Calculated properties

r2SCAN+rVV10 predicts that a surface O atom (bonded to 2 Hf, and to Cl of the adsorbate; level with the adsorbate-free surface's top heavy atom) beside reacted ClF3 (split into ClF2 (on Hf and O) and F (on Hf)) on hydroxylated monoclinic HfO2(001) surface (7.6 bridging OH/nm²) (coverage 0.95 × 10¹⁴ cm⁻²) (remark: other products may be lower) has a min. O-Hf bond distance of 2.28 Å, a longest O–Hf bond length of 2.30 Å and an O–Cl bond length to the adsorbate of 1.59 Å.